Computed values

## Co3Fe in R-3m
PBEsol+DMFT results
largest persistent d-electron local moment in the paramagnet: 1.282 Bohr magnetons
max. d-shell μ_inst: 2.172 Bohr magnetons
quasiparticle mass enhancement: 2.182

## FeGa3Sc3Sn2 in P-62m, neutral Fe_Sn defect, supercell of 27 atoms
PBEsol+DMFT results
largest persistent d-electron local moment in the paramagnet: 0.992 Bohr magnetons
max. d-shell μ_inst: 1.951 Bohr magnetons

## AsFe5(010) in Cmmm, d_slab = 17.8 Å
PBEsol+DMFT results
largest persistent d-electron local moment in the paramagnet: 2.498 Bohr magnetons
max. d-shell μ_inst: 2.727 Bohr magnetons

## D03 Fe3Ga, Ge_Fe defect (next to 8 Fe), 4.17% Ge substitution
PBEsol+DMFT results
largest persistent d-electron local moment in the paramagnet: 2.272 Bohr magnetons
max. d-shell μ_inst: 2.573 Bohr magnetons